Calculated properties

In2SeS (R3m); PBE+D3(BJ); m_h* (harmonic average over directions) 0.170 m0; Voigt–Reuss–Hill shear modulus 15.59 GPa; aggregate Young's modulus Y (VRH) 39.56 GPa; elastic tensor component C11 69.02 GPa; elastic tensor component C12 22.47 GPa
niobium tungsten molybdenum sulfide (NbWMo₂S₈) (Pmm2); r2SCAN+D3(BJ); volume per atom 18.2 A^3/atom
VAl3O6 (R3); MACE-MPA-0 (machine-learned potential); bulk modulus 219 GPa
Ge₂Si₃C₃Sn₂ (R3m), +2% biaxial strain in the (0001) plane; GGA-PBEsol; volume per atom 17.1 A^3/atom